Calculated properties

HSE06 gives substitutional S on the O site in zircon-type HfSiO4 (remark: the host's gap may be too narrow) a (4+/2+) charge transition level above the VBM of 1.36 eV, a (4+/2+) charge transition level below the CBM of 5.85 eV, a (2+/0) charge transition level above the VBM of 1.77 eV, a (2+/0) charge transition level below the CBM of 5.44 eV, a (0/2-) charge transition level above the VBM of 6.11 eV and a (0/2-) charge transition level below the CBM of 1.10 eV.

HSE06 + Boltzmann transport with a constant relaxation time predicts that hexagonal Cu3P (structure optimized with r2SCAN) (remark: the same calculation in r2SCAN missed its lab check on Hall coefficients for a constant mean free path; a component's sign depends on the scattering that is assumed) has a low-field Hall coefficient R0 for H ∥ a at T = 295 K of -18.4 ×10⁻¹⁰ m³/C, a low-field ordinary Hall coeff. (295 K, B ∥ c, n-type negative) of 80.8 ×10⁻¹⁰ m³/C and a direction-averaged ordinary low-field Hall coefficient RH at 295 K (negative for electrons) of 14.7 ×10⁻¹⁰ m³/C.

RPBE gives an Au(110) substrate with a pseudomorphic Ni coating (remark: the same calculation in r2SCAN+rVV10 missed its lab check on wetting; two layers have merged into one denser, buckled layer; includes a change of the substrate itself; a form with a torn or sheared substrate is lower) an energy change per atom on transferring metal from its unstrained bulk to monolayer 2 of 0.82 eV.

RPBE on r²SCAN+rVV10 geometries predicts that a short-circuited capacitor of tetragonal P4mm KNbO3(001) with TiC(001) electrodes (16 cation planes thick, ending in NbO2 below and KO above, rock-salt TiC strained to fit the film, abrupt single-domain model, polarized away from the top interface) (remark: the same calculation in HSE06 missed its lab check; the electrode is strained by up to 8.1%; sensitive to the k-mesh; carriers spilled into the film in r2SCAN+rVV10, so barriers and fields reflect a pinned band edge, not the interface) has an electron barrier Φe at the interface with negative bound polarization charge of 0.12 eV, a Φn (P pointing toward the interface) of -0.47 eV, a hole Schottky barrier height with polarization pointing away from the interface of 1.51 eV and a p-type SBH (polarization into the interface) of 2.10 eV.

PBE0-D3(BJ)//ωB97X-D3(BJ) gives the gas-phase reaction MoCl5 + Si(CH3)(OSiH3)3 → Mo(CH3)Cl4 + SiCl(OSiH3)3 (second reactant: a molecular model of a methyl; surface modeled: a low-k organosilicate) (remark: not checked against measurements) a Δ‡H at 298 K (doublet PES, referenced to separated reactants) of 136.7 kJ/mol.

rev-vdW-DF2 predicts that Ru(C6H6)(chd) adsorbed on Ru(0001) precovered with 3.8 NH per nm² (1.59 nm² cell, chd: 1,3-cyclohexadiene) has a q_ads (Bader) of -0.16 e, a work function change upon adsorption, ΔΦ of -0.58 eV and a highest unscaled harmonic adsorbate frequency ω_max of 3103 cm^-1.

r2SCAN gives an O atom (bonded to 3 In; 2.83 Å from the defect) at an O vacancy (charge 0; the missing O was bonded to 4 In; nearest metals In at 2.2 Å, In at 2.2 Å, In at 2.4 Å, In at 2.4 Å and In at 3.1 Å) in amorphous mixed oxide of indium, gallium and zinc in the atomic proportions 4:2:3 (remark: such values missed their lab check; a learned potential made the glass) a nuclear quadrupole coupling constant C_Q of ¹⁷O of 5.03 MHz and an electric field gradient asymmetry parameter of 0.31.

DD-PBE0 on HSE06 geometries predicts that interstitial Mo in monoclinic HfO2 (space group P21/c, No. 14) (charge +1, spin 1/2, about C1 symmetry, nucleus: O with 4 Hf at 2.15 to 2.40 Å and 1 Mo at 2.20 Å, 2.2 Å from the atom with the most spin) has an isotropic hyperfine interaction with the oxygen-17 nucleus of -1.14 MHz, an anisotropic part b of the ¹⁷O hyperfine interaction (A∥ = a_iso + 2b) of -2.37 MHz, a nuclear quadrupole coupling constant of ¹⁷O of -2.19 MHz and a local spin population from Voronoi analysis of 0.021 electrons.

ωB97X-D3(BJ) predicts that the post-reaction complex for the gas-phase ligand metathesis NbF5 + AlH3 → NbHF4 + AlH2F (multiplicity: singlet) has an entropy difference ΔS vs. free reactants (298 K, 1 bar) of -133.7 J/(mol K), a r(Nb–Al) for the extra bond linking the two reactants of 2.96 Å, a Mayer bond order for the additional inter-reactant Nb-Al bond of 0.21, a r(Nb–H) for the extra bond linking the two reactants of 1.87 Å, a Mayer bond order for the additional inter-reactant Nb-H bond of 0.61 and a r(F–Al) for the extra bond linking the two reactants of 1.76 Å.

r²SCAN+rVV10 predicts that Pd adatom on free-standing single-layer hexagonal BN with a four-atom vacancy (one N plus its three nearest neighbours) whose 6 rim atoms are singly H-terminated (at the transition state for crossing the sheet) has a sheet distortion energy (E_dist) of 0.21 eV.

r²SCAN+rVV10//rev-vdW-DF2 gives the reaction chd* → cyclo[CH2CHCHCHCHCH]* + H* on Si-terminated Mo3Si(110) (chd: 1,3-cyclohexadiene) (remark: not checked against measurements) a surface reaction energy ΔE, each adsorbate in its own cell of 0.11 eV.

LAK on r²SCAN geometries predicts that ZnO (P63mc) with Al on 2.78% of the Zn sites (1.2×10²¹ cm⁻³) (periodic array of neutral dopants, at the undoped r2SCAN lattice, no spin-orbit coupling) (remark: not checked against measurements) has a calculated EC − EV of the undoped host of 1.465 eV.

ωB97M(2)//PBE0-D3(BJ) predicts that the gas-phase reaction Nb(NEt2)5 + H2O → Nb(NEt2)4(OH) + HNEt2 (remark: not checked against measurements; the barrier from the reactants' complex may be much higher) has a one-step barrier height in enthalpy at 298 K with respect to the free reactants of 5.1 kJ/mol.

rev-vdW-DF2//r²SCAN+rVV10 gives the reaction Al* + 3 F* + 2 H2(g) → Al vacancy + AlH2F(g) + 2 HF(g) at a top Al atom (originally bonded to 3 F and 3 O) on F-terminated α-Al2O3(0001) (10.2 F/nm²) (with surface reconstruction, 1.37 nm² surface cell) (remark: r2SCAN+rVV10 missed its lab check on which materials etch; the starting site has a lower form; the surface has many rebuilt forms, and lower ones may exist) an energy change of the overall reaction per etched atom of 7.31 eV.

r²SCAN-D4//ωB97X-D3(BJ) gives cleavage of the AlCl2–NCO bond in gas-phase AlCl2(NCO) (remark: not checked against measurements) a dissociation energy at 0 K of 4.99 eV.

r2SCAN gives Re on In's site in ZnInGaO4 (space group R3m) a Bader charge of the Re atom in charge state +4 of 3.09 e, a Bader charge of the Re atom in charge state +3 of 2.87 e, a Bader charge of the Re atom in charge state +2 of 2.60 e and a Bader charge of the Re atom in charge state +1 of 2.27 e.

HSE06-D3(BJ)//r²SCAN+rVV10 predicts that the reaction H* + H* → H2(g) (recombinative desorption) at neighbouring atoms of two dimers in one row (Ge-H and Ge-H) on otherwise bare Ge(001)-2×1 with one C atom paired with the first atom in its dimer (slab model with a 2.56 nm² lateral cell) (remark: not checked against measurements; a structure isn't fully relaxed; its electronic state is in doubt) has a pre-desorption reaction energy (to adsorbed products) of 1.25 eV.

detailed balance with unit sticking on optB88-vdW//rev-vdW-DF2 gives SiCl2I2 on Si-terminated RhSi(011) (MnP prototype, axes b < a < c) (remark: the same calculation in rev-vdW-DF2 missed its lab check on binding energies) a base-10 logarithm of the desorption rate constant in s⁻¹ at 200 °C of 7.4, a base-10 logarithm of the desorption rate constant in s⁻¹ at 300 °C of 9.0 and a base-10 logarithm of the desorption rate constant in s⁻¹ at 400 °C of 10.1.

LAK ΔSCF on r²SCAN geometries gives an O atom (neighbours Ga at 1.82 Å (which has 4 O), Ga at 1.84 Å (4 O), Ga at 2.04 Å (4 O); 2.53 Å from the defect) at an O vacancy holding two H (charge 0; as two H on metals; the missing O was bonded to 3 Ga; nearest metals Ga at 1.8 Å, Ga at 1.8 Å, Ga at 2.5 Å, Ga at 3.1 Å and Ga at 3.5 Å) in non-crystalline Ga2O3 (remark: not checked against measurements; a learned potential made the glass) an O 1s BE shift vs. mean O BE of the defect-free film of -0.58 eV.

r2SCAN predicts that an O atom (of a hydroxyl; neighbours Zn at 2.12 Å (which has 4 O), Zn at 2.18 Å (4 O), In at 2.22 Å (5 O); H at 0.972 Å; 0.97 Å from the defect) at interstitial H (charge +1; as a hydroxyl; nearest metals Zn at 2.5 Å, Zn at 2.6 Å, In at 2.7 Å, In at 3.0 Å and Zn at 3.3 Å) in amorphous mixed oxide of indium, gallium and zinc in the atomic proportions 5:1:6 (remark: not checked against measurements; a learned potential made the glass; without the cell's charged background, about 0.2 eV higher per unit of positive charge; with the core hole its sign may differ) has a ΔEB(O 1s, initial state) with respect to the pristine-film O average of 1.24 eV and an initial-state O 1s core-level shift (CLS) from the same atom's binding energy in the pristine structure of 1.27 eV.

LAK + defect scattering theory gives substitutional W on the Si site in ZrSi2 (space group Cmcm, No. 63) (4c silicon site, first neighbor another silicon atom 2.60 Å away) (remark: not checked against measurements) an orientationally averaged specific residual resistivity (dilute limit) of 126 μΩ cm per at.%.

r2SCAN predicts that hexagonal wurtzite AlN with compensating cation and N vacancies at sublattice site fractions of 2.08% and 2.08% respectively (Al47N47 supercell, zero stress) has a unit-cell edge length a of 3.119 Å and a c-axis length of 4.985 Å.

PBEsol on rescaled r²SCAN geometries predicts that TiB2 (space group P6/mmm, No. 191) has a ΔHf of -1.12 eV per atom. Experiment gives TiB2 (P6/mmm) a formation enthalpy of -70 kcal/mol (298 K).

PBEsol + Boltzmann transport with a constant mean free path gives hcp Hf (structure optimized with r2SCAN) (remark: the same calculation in r2SCAN missed its lab check) a Hall carrier concentration nH at 295 K (from the magnitude of the mean RH) of 4.73 ×10²² cm⁻³ and a μH(295 K) per nm of mean free path of 0.964 cm²/Vs.

r²SCAN with HSE06 band edges gives interstitial As in B-Ta2O5 (remark: a lower state may be missing; a further charge may be stable) a highest stable charge state of 5 e and a lowest value of q among the stable charge states of -1 e.

HSE06 on r²SCAN geometries gives an O atom (bonded to 1 In and 3 Zn; 3.15 Å from the defect) at an O vacancy holding one H (charge -1; as H on metal; the missing O was bonded to 1 In and 3 Zn; nearest metals In at 1.9 Å, Zn at 1.9 Å, Zn at 2.3 Å, Zn at 2.4 Å and Zn at 3.6 Å) in amorphous In-Zn-O with In:Zn = 1:2 (remark: such values missed their lab check; a learned potential made the glass; it may ionize in a larger cell; metals trap two of the electrons, and in HSE06 such forms are almost never as stable as charge +1; the sign means little, as η is near 1) a nuclear quadrupole coupling constant C_Q of ¹⁷O of -1.66 MHz.

one-shot HSE06 on r²SCAN+rVV10 orbitals and geometries gives c-CeO2(110) (fluorite, Fm-3m, free-standing slab, 8 cation layers) (double-sided H2O adsorption, 1 per side per 42 Å² cell) (remark: not checked against measurements; sensitive to the arrangement of H; one-shot gaps come out too wide in this compound; the k-mesh can miss a band edge) a bulk-based electron affinity of the surface with the higher vacuum level of 2.49 eV and a bulk-referenced electron affinity (lower-vacuum-level side) of 2.45 eV.

r2SCAN gives a single Mo impurity in hydrogenated a-SiC with 42% H (q = 0, ensemble mean over amorphous models, lowest-energy site in each) (remark: the glass is a bond-switching model) a net magnetic moment (spin) of 0 μ_B.

scalar-relativistic r²SCAN predicts that a neutral Cl atom interacting with a neutral Fe atom in vacuum (lowest-energy spin-unrestricted solution found) has a ⟨S²⟩ at 0.2 Å of 0.75, a ⟨S²⟩ at 0.25 Å of 0.77, a ⟨S²⟩ at 0.3 Å of 0.78, a ⟨S²⟩ at 0.35 Å of 0.76, a ⟨S²⟩ at 0.4 Å of 0.76 and a ⟨S²⟩ at 0.45 Å of 0.75.

LAK on r²SCAN geometries gives a Zn atom (bonded to 4 O; 3.67 Å from the defect) at an O vacancy holding two H (charge +2; as one H on metal and a hydroxyl; the missing O was bonded to 2 Ga and 1 Zn; nearest metals Ga at 1.8 Å, Ga at 1.9 Å, Zn at 2.3 Å, Zn at 2.7 Å and Zn at 3.6 Å) in amorphous Ga-Zn-O with Ga:Zn = 1:2 (remark: such values missed their lab check; a learned potential made the glass) a ⁶⁷Zn quadrupole coupling C_Q (eQV_zz/h) of -24.4 MHz.

r2SCAN gives TaNi2TeSe (space group Pnma) (axes b < a < c) (remark: without dispersion, so weakly bound layers or chains may lie too far apart) a lattice parameter along the a axis of 6.471 Å, a b-axis length of 3.490 Å and a unit cell dimension c of 17.220 Å.

RPBE ΔSCF on r²SCAN+rVV10 geometries gives a Si atom (in Cl2HSi; bonded to H and 2 Cl, and to 4 W of the surface) of reacted SiHCl3 (split into Cl2HSi (on W) and Cl (on W)) on adsorbate-free W (110) facet (coverage 0.88 × 10¹⁴ cm⁻²) (remark: its lab check passed, but had no case like this; other products may be lower) a Si 2p3/2 core-level binding energy (CLBE, Fermi-level reference, aligned to one measured peak) of 100.56 eV.